DFT results

With r2SCAN, we obtain for La3AsO6 [#148] a cell volume per atom of 17 Å³/atom.

Calculations on Al2BaSi2O8 [#147] with PBEsol (remark: without LO-TO splitting) yield a highest phonon wavenumber at q = 0 (without LO–TO splitting) of 1158 1/cm.